Computed values

beta-gallium oxide in C2/m, Ti at the Ga position, charge 0, spin 1/2, on the Ga site with 6 O at a mean 2.00 Å, about Cs symmetry, nucleus: Ga with 6 O at 1.93 to 2.07 Å, 3.07 Å from the atom with the most spin, mean of 2 alike
functional: r2SCAN on HSE06 geometries
remark: the isotropic part lacks core polarization; in a test radical the isotropic part was over 25% off the all-electron value
isotropic hf interaction constant a of ⁶⁹Ga: 219 MHz
Ga-69 dipolar hyperfine constant A_dip (A∥ = A_iso + 2A_dip): 1.20 MHz

gaseous YCl2(OEt), name: dichloro(ethoxo)yttrium
functional: G0W0@ωB97X-D3(BJ)//ωB97X-D3(BJ)
remark: not checked against measurements
vertical ionization energy from occupied level 1 (counted from the HOMO, degenerate levels as one): 10.8 eV
vertical ionization energy from occupied level 2 (counted from the HOMO, degenerate levels as one): 11.4 eV
vertical ionization energy from occupied level 3 (counted from the HOMO, degenerate levels as one): 11.5 eV
vertical ionization energy from occupied level 4 (counted from the HOMO, degenerate levels as one): 12.0 eV
vertical ionization energy from occupied level 5 (counted from the HOMO, degenerate levels as one): 12.3 eV
vertical ionization energy from occupied level 6 (counted from the HOMO, degenerate levels as one): 13.8 eV

reaction Ir(Cp)* → Ir* + (Cp)* on Ir(100)
functional: harmonic transition-state theory on optB88-vdW//rev-vdW-DF2
remark: the same calculation in rev-vdW-DF2 missed its lab check on barriers; DFT didn't follow the whole path
log10(k_1/s⁻¹), forward step, T = 200 °C: -3.4
log10(k_1/s⁻¹), forward step, T = 300 °C: -0.9
log10(k_1/s⁻¹), forward step, T = 400 °C: 0.9
log10 of the site-normalized backward rate constant in s⁻¹ at unit coverages, 300 °C: -1.5

α-quartz SiO2 in P3221, B on Si's site next to N on O's site, in its lowest form at each charge
functional: r2SCAN
remark: the spin is unsure; the supercell may bias an open shell's anisotropy; not checked against measurements
rate of change of formation energy with (001) in-plane biaxial tensile strain at charge 0: 24 meV/%
lowest slope of formation energy vs. tensile strain among defect orientations, uniaxial stress along [100], charge 0: 0 meV/%
maximum ∂E_form/∂ε over orientations, uniaxial tension along [100] with lateral relaxation, charge state 0: 27 meV/%

bixbyite In2O3 in Ia-3, La on In's site, C2-symmetric In site, charge +2
functional: r2SCAN
remark: rough, as an atom is too loosely held to be harmonic
on-site spring constant k_min of lanthanum in the most compliant direction: 13.9 eV/Å²
on-site force constant of La along the intermediate principal axis: 17.4 eV/Å²
on-site force constant of La along the stiffest direction: 22.7 eV/Å²

clean Co(0001), O atom (bonded to H, and to 3 Co of the surface) of intact adsorbed OH, coverage 1.19 per nm²
functional: RPBE ΔSCF on r2SCAN+rVV10 geometries
remark: not checked against measurements
XPS chemical shift of O 1s vs. O bonded to 2 H in H2O(g) (adsorbate-free surface work function added): -3.45 eV

α-quartz germanium dioxide in P3_121, Mg at the Ge position, charge +1, spin 3/2, about C2 symmetry, nucleus: O with 1 Ge at 1.82 Å and 1 Mg at 1.97 Å, with the most spin, mean of 2 alike
functional: r2SCAN on HSE06 geometries
remark: a lower, rearranged state exists; the ground state is unsure
eQV_zz/h at the ¹⁷O nucleus: -13.4 MHz
local spin population from Voronoi analysis: 0.853 electrons

amorphous gallium zinc oxide with an atomic Ga:Zn ratio of 1:2, O atom (neighbours Ga at 1.81 Å (which has 4 O), Ga at 1.83 Å (4 O), Zn at 1.99 Å (4 O)), defect-free, quenched sample 1, 1 eV broadening, energy scale calibrated to ZnO's measured peak
functional: r2SCAN with half a core hole
remark: not checked against measurements; a learned potential made the glass
oxygen K-edge photoabsorption cross section at peak 1 of 3: 1.29 Mb
X-ray absorption cross-section σ at the 2nd of 3 O K-edge peaks: 1.24 Mb
O K-edge XAS peak height (absolute cross section, 3rd of 3 peaks): 0.42 Mb

gas-phase reaction Ga(CH3)3 + CH3CH2OH → Ga(CH3CH2O)(CH3)2 + CH4
functional: ωB97X-D3(BJ)
ΔS_rxn at 298 K and 1 bar: -22.1 J/(mol K)
zero-point energy correction to the reaction enthalpy: 0.2 kJ/mol

HZO (HfZrO4) in Pc, Ga–F defect pair (Ga_Hf–F_O), polar orthorhombic phase, Hf and Zr in alternate (001) planes, charge +1, spin 1/2, on the O site with 2 Hf and 1 Zr at a mean 2.11 Å, about C1 symmetry, nucleus: Zr with 7 O at 2.02 to 2.37 Å, 2.37 Å from the atom with the most spin
functional: DD-PBE0 on HSE06 geometries
remark: a lower, rearranged state exists; the isotropic part lacks core polarization
axial hyperfine parameter b of ⁹¹Zr (defined by A∥ = a + 2b): 0.31 MHz

hydroxylated m-HfO2(-111) slab carrying 2.3 terminal OH, 2.3 bridging OH and 2.3 H2O per square nanometre, reaction O-H* + SiCl4 → O-SiCl3* + HCl (first ligand exchange), 1.31 nm² cell
functional: RPBE//r2SCAN+rVV10
remark: not checked against measurements
reaction energy from separated reactants to separated products at the most favorable site found: 0.04 eV

amorphous In-Ga-Zn oxide (In:Ga:Zn = 1:2:1), Zn atom (bonded to 5 O; to 4 O without the defect; 3.43 Å from the defect) at interstitial H (charge +1; as a hydroxyl; nearest metals Ga at 2.4 Å, Ga at 2.8 Å, Ga at 2.8 Å, Zn at 2.8 Å and Ga at 2.9 Å)
functional: LAK on r2SCAN geometries
remark: such values missed their lab check; a learned potential made the glass; includes a lasting rearrangement of the glass
electric quadrupole interaction constant C_Q(⁶⁷Zn): 27.4 MHz

Si0.5Ge0.5(100)-(2×1), with one H on each dimer atom, reaction Si-H* + SiCl4 → Si-SiCl3* + HCl (ligand exchange on a hydrogen-ended surface), 1.22 nm² cell
functional: HSE06-D3(BJ)//r2SCAN+rVV10
remark: not checked against measurements; one random arrangement of the alloy
pre-reaction adsorption energy, negative when bound: -0.46 eV
reaction energy after desorption of the gaseous product, relative to the separated reactants: 0.16 eV
energy of reaction from isolated reactants to adsorbed products, before any product desorbs: -0.06 eV
energy needed to release the adsorbed product into the gas phase: 0.22 eV

bare GaP(110), etch step (*F)(*PH)GaF2 → the surface without it + GaF3(g) (GaF3 leaving; once the site has reacted with 3 HF), 1.25 nm² cell
functional: HSE06-D3(BJ)//r2SCAN+rVV10
remark: not checked against measurements
ΔE_rxn including desorption of the products: 2.15 eV
energy of the desorbed gaseous product relative to its adsorbed state: 2.10 eV

substitution of Si by Sb at the coincidence interface formed by the Si-terminated (111) surface of CoSi2 and the (0001) surface of Ti, substituting for Si 0.9 Å from the interface plane, one solute atom per 0.86 nm², matched at 7:12 surface cells, rotated by 10.9°, Ti strained by -2.2% and -2.2%
functional: r2SCAN
remark: not checked against measurements; an idealized interface, with no sites tried inside the Ti; the partner has distorted; the host has moments that may be an artifact; the interface was relaxed in a higher electronic state
solute segregation energy, referenced to a substitutional site in bulk CoSi2 (negative values favour segregation): -0.44 eV

amorphous gallium zinc oxide with an atomic Ga:Zn ratio of 1:1, O atom (bonded to 2 Ga and 1 Zn; 2.67 Å from the defect) at an O vacancy (charge +2; the missing O was bonded to 1 Ga and 2 Zn; nearest metals Ga at 2.3 Å, Zn at 2.4 Å, Zn at 2.9 Å, Ga at 2.9 Å and Ga at 3.1 Å)
functional: r2SCAN
remark: not checked against measurements; a learned potential made the glass; without the cell's charged background, about 0.2 eV higher per unit of positive charge; with the core hole its sign may differ
O 1s binding energy shift in the initial-state approximation, relative to the O mean in the pristine film: 0.51 eV
initial-state chemical shift of the O 1s XPS binding energy from the same atom's defect-free value: 0.59 eV

cristobalite-like germanium diselenide in I-42d, Rh at the Ge position
functional: G0W0@r2SCAN + r2SCAN+rVV10 relaxation energies
remark: less sure for a partly filled d or f shell; not converged with the cell's size; not checked against measurements
(0/+) CTL above the VBM: 0.64 eV
(-/0) CTL above the VBM: 1.27 eV
(3-/-) CTL above the VBM: 2.14 eV

stibnite antimony trisulfide, Bi at the Sb position, on the 4c site with 6 S neighbours at a mean 2.84 Å, with the pure elements as reservoirs
functional: r2SCAN+rVV10 with HSE06 band edges
remark: a lower state may be missing; not checked against measurements
ΔH_f (E_F = E_VBM + E_g/2): -0.34 eV
thermodynamically stable charge state at E_F = E_VBM + E_g/2: 0.00 e

cubic nickel (Ni) in Fm-3m, P in an interstitial position, ferromagnetic, most stable site, P next to 6 Ni
functional: RPBE
remark: rough, from a coarse k-mesh
relaxation volume ΔV_rel: 18.8 Å³

rutile SnO2 in P42/mnm, Cu on Sn's site, net spin 2 μB at charge -1 and 1 μB at charge -2
functional: HSE06 + one-dimensional multiphonon theory
remark: depends on where the coupling is taken; such values missed their lab check badly, and real capture can be far faster
direct MPE electron capture cross section at 300 K (initial charge -1): 4.1e-21 cm²
direct MPE electron capture cross section at 150 K (initial charge -1): 1.5e-21 cm²
direct MPE electron capture cross section at 450 K (initial charge -1): 6.5e-21 cm²
C_n (300 K, direct multiphonon capture, defect charge q = -1 before capture): 9.9e-14 cm³/s
thermal activation energy of σ_n near 300 K, electron capture at q = -1: 0.03 eV

Ge–O bond cleavage in Ge(OH)3-OGe(OH)3 (a cluster model of GeO2) by H3PO4 in aqueous solution, 6 further explicit waters, etchant at 1 mol/L, associative path
functional: LC-ωPBE-D3(BJ)/SMD//B3LYP-D4
remark: this method missed its lab check; in ωB97M-V/SMD it lies below a neighboring minimum, so is no barrier from that side
ΔG‡(TS2, H transfer) measured from the separated reactants at 25 °C: 30.9 kJ/mol

dissociation of adsorbed CH3CH2I into CH3CHI* and H* on Ru(0001) carrying 0.6 p-cymene per nm², 1.59 nm² cell, cymene: p-cymene
functional: harmonic transition-state theory on RPBE//rev-vdW-DF2
remark: any barrier to entering the layer is left out; only an estimate, as no saddle converged; further bonds break past the saddle
log10(s_r) at 300 °C, with s_r the reactive sticking coefficient without blocking by the layer: -14.8

monolayer MoS2 capped with amorphous HfO2, S atom (bonded to 3 Mo at 2.35 to 2.37 Å; 3.1 Å from the defect's centre; 1.5 Å into the monolayer MoS2 from the other interface) at an S vacancy (charge -2; spin moment 2 μB; 1.5 Å into the monolayer MoS2 from the interface) in a stack
functional: HSE06 ΔSCF on HSE06+D3(BJ) geometries
remark: atoms' shifts narrowly missed their lab check; one small model of the interface; the mean of any spin-split line
sulfur 2p binding-energy shift relative to the mean line inside defect-free monolayer MoS2: -1.00 eV

an extra In atom in amorphous TiO2, charge +3, Fermi level at mid-gap, mean over cells' lowest sites
functional: r2SCAN
remark: not checked against measurements; a learned potential made the glass
dissolution energy relative to bulk In: -3.28 eV
dissolution energy with respect to a free In atom: -5.68 eV

wurtzite GaN in P63mc, Cd on Ga's site next to F on N's site, charge -1, atom: Ga with 1 F at 1.88 Å and 3 N at 1.90 to 1.92 Å, 1.9 Å from the defect
functional: r2SCAN
net Bader charge on Ga in the ground state: 1.67 e
Ga Bader charge variation ΔQ with respect to the perfect lattice: 0.06 e

crystalline InGaZnO4 (R3m) at a substitutional Ti doping level of 3.1×10²¹/cm³ (Zn-site fraction 25%), crystal with Ga and Zn in separate layers, periodic array of neutral dopants, at the undoped r2SCAN lattice, a competing form, site symmetry 3m
functional: r2SCAN
remark: not checked against measurements
energy relative to the preferred form with site symmetry m: 0.13 eV
mean nearest-neighbour distance of titanium: 2.026 angstrom
smallest first-neighbour distance around titanium: 1.957 angstrom
maximum nearest-neighbour distance of Ti: 2.252 angstrom
Ti off-centering distance: 0.11 angstrom
magnetic moment per impurity atom: 1.12 Bohr magnetons

defect complex V_O + 2 F near the heterointerface of an amorphous HfO2 film on amorphous InGaZnO4, 2.0 Å into the amorphous InGaZnO4 from interface 2
functional: TASK
remark: one site in one model; a metastable level in HSE06; the glass itself may hold the carrier; the same calculation in HSE06 missed its lab check
ε(+1/0) − E_VBM, a-InGaZnO4: 0.88 eV

CH3OH* → CH2OH* + H* on Mo(321) precovered with 1.2 C6H6/nm², 1.67 nm² cell
functional: rev-vdW-DF2
remark: this method missed its lab check on clean surfaces' barriers
activation energy from the adsorbed reactant: 0.64 eV
reverse activation barrier from the separately adsorbed products: 1.26 eV

hydroxylated m-ZrO2(-111) slab with 4.5 bridge-bonded OH per nm² of surface, surface Zr atom (bonded to 6 O, and to N of the adsorbate; 1.3 Å below the adsorbate-free surface's top heavy atom) beside intact adsorbed BuNH2, coverage 0.75 per nm²
functional: r2SCAN+rVV10
remark: a bond of the surface opens
minimum Zr–O bond length: 2.06 angstrom
Zr-O bond length (max): 2.25 angstrom
r(Zr_surf–N_ads): 2.40 angstrom

bare (10-10) face of beta-Si3N4, O atom (in C2H3O2; bonded to C, and to Si of the surface; one of 2 alike) of reacted acetic acid (split into C2H3O2 (on Si) and H (on N)), coverage 0.76 per nm²
functional: r2SCAN on r2SCAN+rVV10 geometries
remark: other products may be lower
O Bader charge (ground state): -1.35 e

step MoF5* + H* → MoF4* + HF* on tetragonal MoSi2(110) terminated by Mo/Si
functional: r2SCAN+rVV10//rev-vdW-DF2
remark: the same calculation in rev-vdW-DF2 missed its lab check
energy barrier measured from the isolated adsorbed reactants: 1.52 eV

P out-diffusion at the Si/Ti-terminated Ti5Si3(0001) surface, 2.1 P atoms/nm², from its most stable site 2.15 to 4.3 Å deep to that up to 2.15 Å deep
functional: rev-vdW-DF2
remark: not checked against measurements
overall classical barrier height (ZPE excluded): 3.45 eV
ZPE-corrected barrier minus uncorrected barrier: -0.03 eV
frequency prefactor evaluated at 300 °C: 8.1e+12 s⁻¹